DFT results

Be impurity in RuSi in Pm-3m (rich limits from the elemental reference phases or the onset of spontaneous vacancy formation, neglecting secondary compound phases) was studied in RPBE on r²SCAN geometries (remark: the same calculation in r2SCAN missed its lab check; this route is in doubt), where its equilibrium activation energy of diffusion by Ru vacancies, from its most stable site (Ru-rich) equals 6.80 eV and its equilibrium activation energy of diffusion by Ru vacancies, from its most stable site (Si-rich) equals 5.39 eV.